Computed values

formula & symmetry & method & theoretical band gap [eV] \\
\hline
Ag6Se2S & C2/c & HSE06 & 1.38 \\